* B3 AlP, interstitial Au: DD-RSH-CAM (remark: a lower state may be missing; a charge may not be stable; this method missed its lab check on levels) 0–0 transition energy for hole capture starting from charge state 0 2.19 eV, reorganization energy for hole capture by the q = 0 defect 0.34 eV, average phonon energy ⟨ħω⟩ for hole trapping at a defect of charge 0 30 meV, classical NMP hole-capture barrier (initial charge state 0) 2.49 eV, photoluminescence peak energy for radiative recombination of a valence-band hole with the defect in charge state 0 1.85 eV, emission FWHM at 300 K for hole capture in charge state 0 0.33 eV
* SiH3SiH2SiH2–H bond-breaking step Si3H8* → SiH3SiH2SiH2* + H* on Ni-terminated δ-Ni2Si(100) (b < a < c) with 5.7 Cl nm⁻² preadsorbed, slab cell with a surface area of 1.05 nm²: RPBE//rev-vdW-DF2 (remark: an adsorbed state may be short-lived; it may split as it lands) activation energy (E_a) relative to the adsorbed reactant state 0.86 eV
* trigonal Te in P3_121, interstitial Cl: HSE06 (remark: an unsure finite-size correction; a charge may not be stable; a lower state may be missing; spin-orbit coupling matters here, and is left out; this method missed its lab check) (-/+) charge transition level below the CBM 0.11 eV
* zero-bias junction of FE Hf0.5Zr0.5O2(001) (Pca2_1) with Ti-terminated TiN(111) on both sides, 8 cation planes thick, ordered alloy, rock-salt TiN strained to fit the film, abrupt single-domain model, polarization counted from cubic fluorite, with 1/2 O added and 1/2 H added for each outermost cation at its top interface, polarized toward the top interface: spin-polarized r²SCAN+rVV10 on geometries relaxed without spin (remark: the same calculation in HSE06 missed its lab check) n-type Schottky barrier with polarisation pointing away from the interface 0.92 eV, φ_Bn at the interface where P points from the film into the electrode 1.02 eV, Schottky barrier for holes Φ_Bp (P away from the contact) 3.71 eV, Φ_p (P pointing toward the interface) 3.61 eV
* polar orthorhombic (Pca21) Hf0.5Zr0.5O2 with Tm on 12.5% of the cation sites and compensating vacancies on 3.12% of the O sites, stress-free, one quasi-random Hf14Zr14Tm4O62 cell, uniform polarization reversal through the tetragonal structure: HSE06 on r²SCAN+rVV10 geometries (remark: not checked against measurements; the reversed state isn't stable) activation energy to reach the tetragonal phase 21.6 meV per formula unit
* Si dangling bond (backed by one Ge, one O and one Si) with As in place of the Si near the interface of HfO2/SiO2 on Si0.5Ge0.5(001) strained to Si, 0.6 Å from interface 1 into the Si0.5Ge0.5, whose upper (001) face abuts SiO2: r2SCAN (remark: one site in one model; not checked against measurements) passivation reaction energy (negative if exothermic) exchanging atoms with grey As and Si (Fermi level at mid-gap of Si0.5Ge0.5) 0.01 eV
* amorphous Ga-Zn mixed oxide with a molar Ga-to-Zn ratio of 5:1, Ga atom (bonded to 4 O at 1.80 to 1.90 Å), quenched sample no. 4, free of defects: HSE06 on r²SCAN geometries (remark: such values missed their lab check; a learned potential made the glass) quadrupole interaction constant C_Q of the ⁷¹Ga nucleus -31.8 MHz
* Ru(0001), with a full layer of H in fcc hollows, surface Ru atom (bonded to 2 H and 9 Ru, and to Si of the adsorbate; 0.1 Å above the adsorbate-free surface's top heavy atom; one of 2 alike) beside intact adsorbed SiCl2, coverage 0.99 per nm²: r²SCAN+rVV10 (remark: a bond of the surface opens) length of the Ru–H bond 1.79 angstrom, minimum Ru–Ru bond length 2.67 angstrom, maximum bond distance r_max(Ru–Ru) 2.75 angstrom, bond length between surface Ru and adsorbate Si 2.32 angstrom
* N vacancy close to the Si3N4/Al0.25Ga0.75N interface for the two polar orientations of Al0.25Ga0.75N, 5.9 Å inside Al0.25Ga0.75N from its N-polar (000-1) interface with Si3N4 (interface 2), bonded to 2 Al and 2 Ga: HSE06 (remark: one site in one model; this method missed its lab check) thermodynamic charge-state transition energy (0/-1) measured from the valence band top of amorphous Si3N4 3.18 eV, E_C − E_t (0/-1, a-Si3N4) 1.26 eV
* alpha-Al2O3, interstitial Ru, charge 0, spin 1, about S6 symmetry, nucleus: O with 4 Al at 1.86 to 2.13 Å and 1 Ru at 2.22 Å, 2.22 Å from the atom with the most spin, mean of 6 alike: HSE06 (remark: the ground state is unsure) p-orbital spin population in the atom's PAW sphere 0.045 electrons
* wurtzite GaN in P6_3mc, Li at the Ga position complexed with S at the N position, charge 0, spin 1/2, about Cs symmetry, nucleus: Ga with 4 N at 1.92 to 1.97 Å, 1.97 Å from the atom with the most spin: PBEsol on HSE06 geometries (remark: the isotropic part lacks core polarization) Fermi contact term for ⁶⁹Ga -66.8 MHz, anisotropic part (A∥ − a_iso)/2 of the ⁶⁹Ga hyperfine interaction 2.31 MHz
* In2O3(111) (bixbyite, clean surface), Hf atom (bonded to 3 N and 5 C, and to O of the surface) of intact adsorbed HfCp(NMe2)3, θ = 0.56 nm⁻²: r²SCAN ΔSCF on r²SCAN+rVV10 geometries (remark: its lab check passed, but had no case like this; its calibration, in a metal, may not carry over; at best metastable, as a reacted form is lower; less sure for a transition metal in a compound) binding energy E_b of the hafnium 4f7/2 level with respect to the vacuum level of the surface without adsorbates (calibrated to one measured line) 21.55 eV
* lateral C diffusion within the coincidence-lattice interface of Ir(111) on Ti-terminated TiN(111), coincidence-site match of 16:13 surface cells, θ = 13.9°, TiN strain 0.8%, 0.8%: RPBE (remark: the same calculation in r2SCAN missed its lab check; an idealized interface; metastable, as the host can rebuild around the defect) Q ∥ [-101] (incl. any defect formation) 2.50 eV, Q ∥ [1-21] (incl. any defect formation) 2.50 eV, minimum activation energy over directions, referenced to bulk diffusion 1.01 eV, difference between grain-boundary and bulk activation energies plus segregation energy (lowest-barrier direction) -0.99 eV
* gas-phase dissociative ionization e⁻ + SnCl2(NMe2) → SnCl2 + NMe2⁺ (rearranged) + 2 e⁻: r²SCAN-D4//ωB97X-D3(BJ) (remark: not checked against measurements) minimum energy thermochemically required for the reaction at 0 K 7.08 eV
* gaseous LaCl2(OtBu), name: (tert-butoxo)dichlorolanthanum: ωB97X-D3(BJ) Hirshfeld charge on La 0.97 e, Hirshfeld charge q(Cl) per atom -0.36 e, Hirshfeld charge of the tert-butoxy group -0.25 e
* bare GeO2(110) in the rutile structure, ordered monolayer of the thiol C4H10S (R-SH → RS* + H*, R = butyl, H* on a surface anion): BEEF-vdW on rev-vdW-DF2 geometries (remark: not checked against measurements; sensitive to the slab's thickness; a small difference, which magnifies errors; at one density or more, not every molecule is bonded to the surface; at one density or more, protons moved, so the layer isn't quite the equation's product) ΔE_rxn per additional molecule for a coverage change from 3.74 to 4.20 nm⁻² (exothermic if negative) -2.1 eV
* Si(100)-(2×1) with coadsorbed NH2 and H (one pair per dimer, all NH2 along one edge of the dimer row), band of the N-C stretch of CH2 bonded to C and N (mixed with the C-C stretch of CH3 bonded to C; wag of NH2 bonded to Hf and Si; the lower in wavenumber of 2 such; one mode per cell) at the reacting site after the step N-H* + Hf(NEtMe)4 → N-Hf(NEtMe)3* + HNEtMe, 1.2 nm² per periodic cell: rev-vdW-DF2 (remark: not checked against measurements; the product may have lower forms) out-of-plane IR intensity per cell 0.5 km/mol
* In-Ga-Zn oxide (amorphous, 1:4:1 metal atomic ratio), O atom (bonded to 1 In, 1 Ga and 1 Zn; 2.66 Å from the defect) at interstitial H (charge -1; as H on metal; nearest metals In at 1.8 Å, Ga at 2.2 Å, Ga at 2.5 Å, Ga at 2.7 Å and In at 2.8 Å): LAK on r²SCAN geometries (remark: such values missed their lab check; a learned potential made the glass; usually not the lowest form at this charge; includes a lasting rearrangement of the glass) ¹⁷O quadrupole coupling C_Q (eQV_zz/h) 4.24 MHz
* free-standing β-Ga2O3 (100) slab (C2/m phase) with 6 cation layers, indexing cell 12.2 × 3.0 × 5.8 Å, 2×1 surface supercell, bare faces, 2 Zn-for-Ga and 1 O vacancy per 35 Å² cell, dopants in the second cation layer from the surface: r²SCAN+rVV10 (remark: not checked against measurements; the k-mesh can miss a band edge) ionization potential (IP) at the face nearest the dopants 7.13 eV, ionization potential on the side away from the dopants 7.22 eV, dopant-side electron affinity 4.59 eV, E_vac − E_CBM at the far surface 4.68 eV, computed band gap (counting any surface states) 2.54 eV
* rutile SnO2, Cd at the Sn position, overall spin moment 3 μB when the defect charge is +1, 2 μB when it is 0, metastable arrangement when it is 0: HSE06 (remark: such energies were too low in their lab check) vertical emission energy for radiative electron capture at charge state +1 1.67 eV, vertical optical ionization energy, hole to the valence band, initial charge state +1 1.19 eV
* amorphous In-Zn mixed oxide with a molar In-to-Zn ratio of 1:2, O atom (bonded to 4 Zn at 1.95 to 2.01 Å), quenched sample no. 7, free of defects: HSE06 on r²SCAN geometries (remark: such values missed their lab check; a learned potential made the glass) ¹⁷O quadrupole coupling C_Q (eQV_zz/h) 2.76 MHz
* H/Si0.5Ge0.5(100)-(2×1) at a coverage of one H on each dimer atom, etch step H2O2(g) → H2O (near the surface, with no covalent bond to it) + O (on a further Ge and a further Si), with the surface's Ge-Si parted (the first reaction of H2O2 near the Ge-Si dimer bond of (*Ge)(*Si)(*SiH)GeH), at a site with one Ge that starts bonded to H at 1.54, Si at 2.40, Si at 2.46 and Ge at 2.44 Å, 1.22 nm² cell: r²SCAN+rVV10 (remark: its k-points omit Γ, so the gap may be too wide; one random arrangement of the alloy) highest occupied level of the slab relative to the vacuum level before reaction -5.06 eV, pre-reaction lowest unoccupied energy level of the slab with respect to vacuum -3.38 eV
* Ga2O3 in the amorphous state, Ga atom (bonded to 5 O; 3.22 Å from the defect) at interstitial H (charge -1; as H on metal; nearest metals Ga at 1.5 Å, Ga at 2.2 Å, Ga at 2.7 Å, Ga at 2.8 Å and Ga at 2.9 Å): r2SCAN (remark: such values missed their lab check; a learned potential made the glass; usually not the lowest form at this charge) quadrupole interaction constant C_Q of the ⁷¹Ga nucleus -13.2 MHz, electric field gradient asymmetry parameter 0.62
* gas-phase reaction InH2(SiH3) → InH + SiH4: transition-state theory on PBE0-D3(BJ) (remark: not checked against measurements) log10 of the first-order rate coefficient at the high-pressure limit, in s⁻¹, at 200 °C -2.7, log10 of the first-order rate coefficient at the high-pressure limit, in s⁻¹, at 300 °C -0.1, log10 of the first-order rate coefficient at the high-pressure limit, in s⁻¹, at 400 °C 1.8
* wurtzite AlN in P6_3mc, S at the N position complexed with Ti at the Al position, charge 0, spin 1, about C3v symmetry, nucleus: Ti with 4 N at 2.04 to 2.42 Å and 1 S at 2.35 Å, part of the defect and with the most spin: DD-PBE0 on HSE06 geometries (remark: transition-metal guests' couplings missed their lab check; the orbital term is left out, and may be large) ⁴⁷Ti anisotropic hyperfine coupling b (A∥ = a + 2b) -6.13 MHz
* clean Ge(001)-2×1, reaction SnCl2(g) → SnCl2* (addition to dangling bonds; the Sn atom bridges the two sites) at the two atoms of one dimer (bare Ge and bare Ge), 2.56 nm² cell: r²SCAN+rVV10 (remark: not checked against measurements) reaction energy relative to the separated reactants -1.16 eV
* Na-doped, O-deficient tetragonal ZrO2 (P42/nmc) with Na on 6.25% of cation sites and compensating vacancies on 4.69% of O sites, cell and ions relaxed to zero stress, single Zr30Na2O61 SQS cell: LDA (remark: the same calculation in r2SCAN+rVV10 missed its lab check) one third of the trace of the static dielectric tensor at fixed strain 33.2, lowest principal low-frequency permittivity at constant strain, electronic plus ionic 23.6, middle principal static relative permittivity at fixed strain 34.8, largest principal static dielectric constant at fixed strain 41.0
* WSi2 in I4/mmm, dissolved Ir, rich limits set by the pure elements or spontaneous vacancies, ignoring other compounds: RPBE on r²SCAN geometries (remark: not checked against measurements; may not be converged with the cell's size; this route is in doubt) W-rich equilibrium activation enthalpy of interstitial diffusion, with its most stable site as the zero of energy 6.37 eV, Si-rich equilibrium activation enthalpy of interstitial diffusion, with its most stable site as the zero of energy 7.28 eV
* AlAs in F-43m, cleavage on the (111) plane, cut between atomic planes 2.46 Å apart, with Al outermost on one side and As on the other: r2SCAN (remark: on a k-mesh that may miss the band edges) computed bandgap at a rigid opening displacement of 1.05 Å 0.80 eV, computed bandgap at a rigid opening displacement of 1.4 Å 0.38 eV, computed bandgap at a rigid opening displacement of 1.9 Å 0.00 eV, computed bandgap at a rigid opening displacement of 2.6 Å 0.00 eV, computed bandgap at a rigid opening displacement of 3.6 Å 0.00 eV
* ordered Hf0.5Zr0.5O2 in Pc, Si at the Hf position complexed with W at the Hf position, polar orthorhombic phase, Hf and Zr in alternate (001) planes, charge +1, spin 1/2, about C1 symmetry, nucleus: Zr with 7 O at 2.05 to 2.26 Å, 3.38 Å from the atom with the most spin: r²SCAN on HSE06 geometries (remark: hardly checked against measurements for such a metal; the isotropic part lacks core polarization; in a test radical the isotropic part was over 25% off the all-electron value) ⁹¹Zr dipolar hyperfine term T (A∥ = a_iso + 2T) 0.71 MHz
* Al3Ni2 in P-3m1, sulfur trapped by the aluminum vacancy, minimum-energy Al position, S coordination: 5 Ni + 6 Al: r²SCAN+rVV10 on rescaled r²SCAN geometries (remark: not checked against measurements; the lowest interstitial has a host atom off its site, which may take a high barrier to reach; in the undisturbed crystal it would dissolve less, bind to vacancies more strongly and perhaps move faster; includes the vacancy's move to another kind of site) vacancy trapping energy of interstitial sulfur neglecting zero-point energy (positive when trapping is favorable) 3.04 eV, S–vacancy binding energy (relative to interstitial S, positive for attraction, with r2SCAN ZPE correction) 3.05 eV
* MgO in Fm-3m, Ga at the Mg position complexed with a missing O atom, ground-state structure at each charge state q: DD-r²SCAN (remark: the supercell may bias an open shell's anisotropy; not checked against measurements) (dE_f/dε_∥)_min over orientations, (001) biaxial strain, tension positive, q = 0 -134 meV/%, (dE_f/dε_∥)_max over orientations, (001) biaxial strain, tension positive, q = 0 -84 meV/%, dE_f/dε for uniaxial stress ∥ [110] (ε > 0 in tension, q = 0, min. over orientations) -63 meV/%, dE_f/dε for uniaxial stress ∥ [110] (ε > 0 in tension, q = 0, max. over orientations) -39 meV/%